HSE06 predicts that rhombohedral Th3ZrO8 in R-3m has a calculated direct band gap of 5.60 eV and a calculated band gap including spin-orbit coupling of 5.57 eV.